Computed values

SiTi, (001)-oriented film, t ≈ 10 Å, outermost Si atoms replaced with Sn by AM05 => magnetization M 0.1 μ_B/atom
LiPSiZr (P4/nmm, no. 129) by PET-OMat-S (machine-learned potential) => bulk modulus 94 GPa
PbSSnTe (R3m, no. 160), point defect Va_Te⁰, 28-site supercell by DFT (PBEsol) (remark: doubtful) => total magnetic moment per cell 0.238 μ_B, largest local spin magnetic moment μ_spin 0.006 μ_B
MoSeTe₃W (C2/m, no. 12), free-standing 2D crystal, thickness 1 layer by rev-vdW-DF2 => average nearest-neighbor distance 2.637 angstrom, separation of the outermost nuclei along the surface normal 3.712 angstrom, a-axis length 3.476 angstrom, length of lattice vector b 6.007 angstrom
(100)-oriented Al₂CoCuRu₂ surface (Cmmm, no. 65), 8.2 Å thick layer by WC => mean density of states in a window of roughly ±0.2 eV centred on E_F 1.108 states/eV per atom, spin polarization near the Fermi level -33.61 %, largest local spin magnetic moment μ_spin 1.430 μ_B
(010)-oriented Mo₂NbTi surface (Imm2, no. 44), 6.6 Å thick layer by DFT (PBE) => mean density of states in a window of roughly ±0.2 eV centred on E_F 1.317 states/eV per atom
HfTiV2O8 (Pm) by MACE-MPA-0 (machine-learned potential) => bulk modulus 77 GPa
Pt3Cd (Pm-3m), neutral Cd vacancy, 32-atom cell, Pt-rich by DFT (PBEsol) => defect formation energy 1.3 eV
LaAc (P4/mmm) by DFT (r2SCAN) => density 7.339 g/cm³, average nearest-neighbor distance 3.851 angstrom, average distance from Ac to its 12 nearest neighbors 3.885 angstrom, average distance from La to its 12 nearest neighbors 3.885 angstrom
CrO₄Ta (Pmn2₁, no. 31) by DFT (PBEsol) => a-axis length 3.032 angstrom, length of lattice vector b 9.925 angstrom, unit-cell edge length c 4.704 angstrom, density 6.968 g/cm³, average nearest-neighbor distance 1.907 angstrom, minimum interatomic distance 1.857 angstrom
Cl₂GeP₂Zn₂ (C2, no. 5), free-standing 2D crystal, thickness of 2 layers by PBE+D3(BJ) => average nearest-neighbor distance 2.288 angstrom, separation of the outermost nuclei along the surface normal 8.489 angstrom, mean interlayer spacing ⟨d⟩ 5.406 angstrom
(111)-oriented bcc Ta surface, 5.7 Å thick layer by DFT (PBEsol) => calculated bandgap 0.0 eV [measured: bulk Ta (Im-3m): band gap 0 eV (a metal, no gap)]
(100)-oriented MoP₂ surface (C2/m, no. 12), 14.9 Å thick layer by DFT (PBE) => specific surface energy 1.5 J m⁻²
(010)-oriented B₄Fe surface (Pnnm, no. 58), 7.9 Å thick layer by DFT (PBEsol) (remark: doubtful) => specific surface energy 3.9 J m⁻²
Al₆As₃PSb₂ (Cm, no. 8) by DFT (PBE) => reciprocal of the direction-averaged inverse hole effective mass 0.241 m₀
VSe2 (P-3m1), sheet, 2 layers by PBE+D3(BJ) => magnetization M 0.2 μ_B/atom